Simulation summary

r2SCAN+rVV10 run on SiMe2Cl2 adsorbed on bare monoclinic HfO2(-111), coverage 0.76 per nm², intact (remark: at best metastable, as a reacted form is lower in r2SCAN+rVV10) finished: surface distortion energy = 0.10 eV, adsorbate deformation energy = 0.09 eV, adsorbate-surface interaction energy E_int at the adsorbed geometry = -1.09 eV, nonlocal dispersion contribution to the adsorption energy = -0.47 eV
r2SCAN run on F diffusion in the Σ9 symmetric tilt grain boundary of fcc Rh with (221) boundary plane and [1-10] tilt axis (remark: this method missed its lab check) finished: F_Rh–V_Rh pair migration barrier along [1-10] = 0.96 eV, F_Rh–V_Rh pair migration barrier along [11-4] = 1.21 eV, F_i migration barrier, [1-10] direction = 0.07 eV, F_i migration barrier, [11-4] direction = 2.17 eV